DFT results

a-InGaZnO (In:Ga:Zn = 2:1:1), O atom (bonded to 1 In, 1 Ga and 1 Zn; 2.82 Å from the defect) at interstitial H (charge +1; as a hydroxyl; nearest metals In at 2.6 Å, In at 2.8 Å, In at 2.8 Å, In at 3.0 Å and Ga at 3.1 Å) / HSE06 on r2SCAN geometries (remark: such values missed their lab check; a learned potential made the glass) / ¹⁷O quadrupolar coupling constant C_Q: 4.71 MHz
perovskite SrHfO3 with 2 N for O and 1 O vacancy in 8 formula units, lowest arrangement found, stress-free, space group P1 / PBEsol (remark: not checked against measurements) / lowest Γ-point optical phonon frequency (39-atom cell, no LO-TO splitting): 42 cm^-1 / highest Γ-point optical phonon frequency (39-atom cell, without LO-TO splitting): 970 cm^-1
Σ13 [001] symmetric tilt grain boundary with (510) boundary planes in RuAl (CsCl structure) / RPBE (remark: not checked against measurements) / specific grain boundary energy: 1.285 J m⁻²
W in Im-3m, cubic, Ni on W's site at the top of the slip by 1/2[1-11] on (110) / r2SCAN (remark: not checked against measurements; the reference site may not be converged) / E<sub>seg</sub> at the site nearest the fault plane, negative for binding: -0.976 eV / change in fault energy per 1% of sites, estimated for a dilute random solid solution: -52.9 mJ/m²
α-GeTe in R3m, Sb on Ge's site / HSE06 (remark: a further charge may be stable; this method missed its lab check) / q<sub>max</sub> (stable charge states): 1 e / minimum stable charge state: 0.00 e
the aqueous cleavage of the Si-N bond of Si(NHSiH3)2(NH2)-NHSiH3 (a cluster model of silicon nitride) by acid hydrolysis with H3O⁺, 3 further explicit waters, etchant at 1 mol/L, associative path / LC-ωPBE-D3(BJ)/SMD//B3LYP-D4 (remark: this method missed its lab check; the change with temperature is unreliable; ωB97M-V's Si-N barriers are far below those from measured etch rates) / log10(k<sub>Eyring</sub>/s⁻¹) per bond at 80 °C with 1 mol/L etchant: 7.9 / log10(k<sub>Eyring</sub>/s⁻¹) per bond at 160 °C with 1 mol/L etchant: 7.2
freestanding Hf<sub>0.5</sub>Zr<sub>0.5</sub>O<sub>2</sub> membrane with (111) faces and 8 cation layers, derived from the polar oIII polymorph (Pca2_1), P ∥ c, alternating Hf/Zr planes, unpassivated / r2SCAN+rVV10 (remark: not checked against measurements) / energy of the uncleaved crystal above the bulk monoclinic phase (space group P21/c): 38.7 meV per cation / difference in vacuum energy level, positively poled face minus negatively poled face: -3.11 eV
gaseous dmamp, name: 1-dimethylamino-2-methyl-2-propoxyl radical / ωB97M-V//ωB97X-D3(BJ) / positive-ion energy change on relaxing from the neutral's geometry (ion undergoes rearrangement): -3.35 eV / energy of the optimised anion relative to the vertically formed anion: -0.35 eV
Sc-substituted AlN in the zinc blende structure, with a Sc cation site fraction of 50%, fully relaxed, single Al<sub>24</sub>Sc<sub>24</sub>N<sub>48</sub> SQS / HSE06 on r2SCAN+rVV10 geometries (remark: not checked against measurements) / relative energy (wurtzite phase = 0): 168.6 meV per formula unit
two-atom system of uncharged Cu and Ga in free space, spin treatment: unrestricted, state: lowest found / scalar-relativistic r2SCAN / total spin squared ⟨S²⟩ at an interatomic distance of 2 Å: 0.00
diamond cubic Si, B<sub>Si</sub>-Zn<sub>Si</sub> associate, lowest-energy structure taken separately for each charge / DD-r2SCAN (remark: the pair may not be bound) / lowest principal value of the elastic dipole tensor for q = -2, E<sub>F</sub> = E<sub>VBM</sub> (positive = expansive): -11.0 eV / intermediate principal double-force moment of the defect (elastic dipole, positive = expansive), charge -2, Fermi level at the top of the valence band: -6.8 eV / P<sub>max</sub>(q = -2, E<sub>F</sub> = E<sub>VBM</sub>), largest eigenvalue of the elastic dipole tensor (positive = expansion): -6.8 eV
gas-phase protolysis WH2Cp2 + HI → WHCp2I + H2 / transition-state theory with Eckart tunneling on ωB97M-V//ωB97X-D3(BJ) (remark: this method missed its lab check on rates) / base-10 logarithm of the limiting high-pressure rate constant k<sub>∞</sub> in cm³ molecule⁻¹ s⁻¹ at 100 °C: -25.3 / base-10 logarithm of the limiting high-pressure rate constant k<sub>∞</sub> in cm³ molecule⁻¹ s⁻¹ at 200 °C: -22.7 / base-10 logarithm of the limiting high-pressure rate constant k<sub>∞</sub> in cm³ molecule⁻¹ s⁻¹ at 300 °C: -20.9 / base-10 logarithm of the limiting high-pressure rate constant k<sub>∞</sub> in cm³ molecule⁻¹ s⁻¹ at 400 °C: -19.7